First-principles data

[r2SCANh] monoclinic Bi2Ti2O7 in Cc, #9: calculated VBM–CBM gap = 3.63 eV [expt.: Bi2Ti2O7 (pyrochlore, Fd-3m): band gap = 2.8 eV (approximate)]
[DD-r2SCANH with spin-orbit coupling] trigonal KCu3O2 in P-3m1, #164: calculated VBM–CBM gap = 3.24 eV